First-principles data

| compound | system | method | remark | ε(+4/+2) − E_VBM (monoclinic HfO₂) [eV] |
|---|---|---|---|---|
| O-deficient site (V_O) with 2 H added, close to the monoclinic HfO₂(001)/a-SiO₂ interface | 5.9 Å from interface 1 in m-HfO₂ | HISS | one site in one model; the passivant doesn't stay bonded at the defect; its depth differs with its charge; the same calculation in HSE06 missed its lab check | 2.20 |